KBa3Ce3PaAs8 (R-3m) by DFT (r2SCAN) -> net spin moment 0.00 μ_B/atom
CdSn2GeSe4 (R3m), (11-20) surface by DFT (r2SCAN) -> surface energy γ 0.28 J m-2
SrIn2O4 (Cmcm) by DFT (r2SCAN) -> bulk modulus K 146 GPa
AgScSeS (R3m) by hybrid DFT (HSE06) -> calculated smallest valence-to-conduction band separation at the same k-point 2.65 eV
ScHO (P63mc) by r2SCAN+rVV10 -> bulk modulus K 155 GPa
Y5Ru2O12 (C2/m) by DFT (r2SCAN) -> degree of cancellation of the positive thermal expansivity contribution by negative-γ phonon modes at room temperature (r2SCAN meta-GGA) 0.00 %, r2SCAN full-QHA average linear CTE at room temperature 6.5 ppm/°C
Na3SbSeS3 (R3c) by r2SCAN+rVV10 -> largest squared coupling factor of the longitudinal thickness mode 10.4 %, maximum longitudinal piezoelectric coefficient d_33 22.3 pC/N, maximum longitudinal piezoelectric constant e_33 0.67 C m⁻², maximum effective transverse piezoelectric coefficient e31,f 0.29 C m⁻², maximum longitudinal piezoelectric voltage coefficient 195.7 mV m/N, maximum energy harvesting figure of merit e31,f²/ε 0.9 GPa
4H-AlN (P63mc) by r2SCAN+rVV10 -> κ_L along the highest-κ direction at room temperature (r2SCAN, BTE) 265.70 W/mK
NbW3 (Pm-3n), (110)-oriented surface by DFT (r2SCAN) -> E_vac − E_F 4.60 eV
Si16BC14N (P-42m) by DFT (r2SCAN) -> bulk modulus K 221 GPa
Cs4KSiBiAs2 (P21/m), (10-1)-oriented surface by DFT (r2SCAN) -> surface energy γ 0.14 J m-2
Ba2SrO3 (Immm) by evGW0 from r2SCAN -> smallest direct gap from eigenvalue self-consistent GW0 4.37 eV
SrZr2N3 (P-3m1) by DFT (r2SCAN) -> smallest eigenvalue of the plasma frequency tensor 3.38 eV, ratio of the second-largest to the largest principal plasma energy 1, solar absorptance of a flat surface 54 %, visible light transmittance of a film 10 nm thick 86 %, −ε′/ε″ (633 nm) 0.00, reflectivity at 633 nm 13 %
LiGa6Si (Cmce) by r2SCAN+rVV10 -> volume 20.2 A^3/atom
Sr2AlRhO6 (P63/mmc), (10-10)-oriented surface by DFT (r2SCAN) -> E_vac − E_F 5.82 eV
LaMgAsO (P4/nmm) by DFT (r2SCAN) -> net spin moment 0.00 μ_B/atom